DFT results

orthorhombic Rb₂SiAs₂ in Ibam was studied in r2SCAN+rVV10, where its electron effective mass along c equals 0.41 mₑ, its a-axis electron effective mass equals 0.84 mₑ and its effective mass of electrons along the crystallographic b axis equals 2.5 mₑ.

NaLi2LaAs2 in P-3m1 was studied in DFT-r2SCAN, where its electron effective mass in the ab plane equals 0.44 mₑ and its electron effective mass along c equals 0.91 mₑ.

triclinic C₇H₉AgF₄O₄S₂ in P1̄ was studied in r2SCAN+rVV10, where its conduction-band effective mass at 4° from the c axis equals 6.8 mₑ, its conduction-band effective mass at 7° to the b direction equals 24 mₑ and its effective electron mass at 8° to the a* axis equals 46 mₑ.

Rb2TlCd2F7 in I4/mmm was studied in DFT-r2SCAN, where its electron effective mass in the ab plane equals 0.63 mₑ and its electron effective mass along c equals 0.61 mₑ.

orthorhombic Rb₂NbPdS₄ in Fddd was studied in r2SCAN+rVV10, where its a-axis electron effective mass equals 1.6 mₑ, its electron effective mass along c equals 3.3 mₑ and its effective mass of electrons along the crystallographic b axis equals 3.4 mₑ.

tetragonal Ra₂UTiO₆ in I4/mmm was studied in r2SCAN+U, where its electron effective mass in the ab plane equals 4.7 mₑ and its electron effective mass along c equals 1.5 mₑ.

Within r2SCAN+U, monoclinic VPO₄·2H₂O in P2₁/c is found to have a conduction-band effective mass at 5° from the c axis of 6.2 mₑ, an effective mass of electrons along the crystallographic b axis of 7.1 mₑ and an effective electron mass at 5° to the a* axis of 17 mₑ.

orthorhombic Cs₃ZnI₅ in Pnma was studied in r2SCAN+rVV10, where its effective mass of electrons along the crystallographic b axis equals 0.36 mₑ, its electron effective mass along c equals 0.64 mₑ and its a-axis electron effective mass equals 0.73 mₑ.